DFT results

formula & space group & functional & shortest Rh–Rh distance [angstrom] & first-neighbor distance r(Rh–Ir) [angstrom] & first-neighbor distance r(Mn–Rh) [angstrom] \\
\hline
IrRh$_{6}$Mn & P4/mmm & DFT-r2SCAN & 2.67 & 2.68 & 2.69 \\